[r2SCAN+SOC] magnesium scandium selenide (MgScSe2) (space group R3m, no. 160), Cl_Se defect (site 1 of 2), 1 in every 14 substituted (remark: doubtful: it includes the strain energy of another functional's geometry): energy of substitution = 0.5 eV
[hybrid DFT (HSE06)] intermetallic Ba5Ga5Sn (space group P-6m2, no. 187), Y_Ba defect (14-fold site), 1 in every 15 substituted: energy of substitution = 0.2 eV
[hybrid DFT (HSE06)] PbCd4S3Se2 (space group C2/m, no. 12), Mn_Cd defect (next to 3 S and 3 Se), 1 in every 12 substituted: energy of substitution = -0.8 eV
[MS-PBEl] intermetallic La2Pt3AgSn4 (space group P-4m2, no. 115), Bi_Sn defect (site 2 of 3), 1 in every 16 substituted (remark: doubtful: it includes the strain energy of another functional's geometry): energy of substitution = 1.0 eV
[hybrid DFT (HSE06)] cesium gold hydride (CsAuH3) (space group I4/mmm, no. 139), Ba_Cs defect, 1 in every 6 substituted (remark: doubtful: it includes the strain energy of another functional's geometry): energy of substitution = 0.0 eV
[SevenNet-l3i5 (machine-learned potential)] titanium copper antimonide (Ti5CuSb3) (space group P63/mcm, no. 193), Ge_Sb defect, 1 in every 12 substituted: energy of substitution = -0.2 eV
[DFT (r2SCAN)] KLi6BiO6 (space group R-3m), Sn substituting for Bi, 1 in 4: energy of substitution = -0.5 eV
[DFT (r2SCAN)] Ge11C (space group C2, no. 5), Ga_Ge defect (site 6 of 6), 1 in every 22 substituted: energy of substitution = -0.1 eV
[MACE-MPA-0 (machine-learned potential)] intermetallic Ti5TaAl6 (space group Cmmm, no. 65), substitutional vanadium on the Ti site (next to 8 Al, 1 Ta and 3 Ti), 1 in every 15 substituted: energy of substitution = 0.5 eV
[DFT-PBEsol] barium gallium germanide (BaGaGe) (space group P63/mmc, no. 194), La_Ba defect (site 2 of 2), 1 in every 12 substituted: energy of substitution = -0.4 eV
[PET-OMat-S (machine-learned potential)] intermetallic V2Mn3Ru3 (space group R3m, no. 160), Co_Ru defect (site 2 of 3), 1 in every 12 substituted: energy of substitution = 0.2 eV
[PET-OMat-S (machine-learned potential)] magnesium manganese hafnium selenide (MgMnHfSe4) (space group Imma, no. 74), Bi_Mn defect, 1 in every 4 substituted: energy of substitution = 0.6 eV
[DFT (r2SCAN)] stannite-type Cu2ZnSiTe4, Ir_Zn defect, 1 in every 4 substituted (remark: doubtful): energy of substitution = 2.2 eV
[SG4] Cd6S5Se (space group Pmmm, no. 47), I_S defect (site 3 of 3), 1 in every 20 substituted (remark: doubtful: it includes the strain energy of another functional's geometry): energy of substitution = 0.2 eV
[MS-PBEl] δ-Pd2Al3 (space group P-3m1), V substituting for Pd, 1 in 18 (remark: doubtful: it includes the strain energy of another functional's geometry): energy of substitution = 2.9 eV
[hybrid DFT (HSE06)] intermetallic Ba2AgIn7 (space group C222, no. 21), Mg_In defect (site 1 of 5), 1 in every 21 substituted: energy of substitution = 0.2 eV
[LAK] tin sulfide (SnS2) (space group I-42d, no. 122), Al_Sn defect, 1 in every 10 substituted (remark: doubtful: it includes the strain energy of another functional's geometry): energy of substitution = -0.4 eV
[r2SCAN-L] W2OF8 (space group C2/m, no. 12), Nb_W defect, 1 in every 6 substituted (remark: doubtful: it includes the strain energy of another functional's geometry): energy of substitution = -3.2 eV
[r2SCAN+rVV10+SOC] indium gallium aluminum phosphide (InGaAl2P4) (space group P-4m2, no. 115), Pb_Al defect (site 3 of 3), 1 in every 8 substituted (remark: doubtful): energy of substitution = 2.8 eV
[rev-vdW-DF2] strontium germanide (Sr5Ge3) (space group I4/mcm, no. 140), In_Ge defect (8-fold site), 1 in every 12 substituted (remark: doubtful: it includes the strain energy of another functional's geometry): energy of substitution = 0.6 eV
[DFT-PBEsol] potassium copper oxide (KCuO) (space group I4/mmm, no. 139), Tl_K defect, 1 in every 12 substituted: energy of substitution = 1.5 eV
[r2SCAN+D3(BJ)-ATM] copper zinc aluminum telluride (Cu2ZnAlTe4) (space group I-42m, no. 121), Cl_Te defect, 1 in every 16 substituted: energy of substitution = -0.9 eV
[DFT (LDA)] Sn3S4Se2 (space group P3m1, no. 156), Cl_Se defect (site 1 of 2), 1 in every 14 substituted (remark: doubtful: it includes the strain energy of another functional's geometry): energy of substitution = -1.1 eV
[DFT-PBEsol] rhombohedral Ba2BiTaO6, Pb_Bi defect, 1 in every 4 substituted: energy of substitution = 1.0 eV